Formula	Symmetry	Case	Theory	Result
orthorhombic Al₄AsPSb₂	Fmm2	-	DFT (r2SCAN)	orientationally averaged effective hole mass (harmonic average) 0.357 m0
Hf2CoNiSi2	R3m	+1% uniaxial strain along [0001]	revTPSS	average DOS within approximately ±0.2 eV of the Fermi level 1.040 states/eV per atom; spin polarization P close to the Fermi level -36.29 %; highest spin moment of any atom 0.471 μB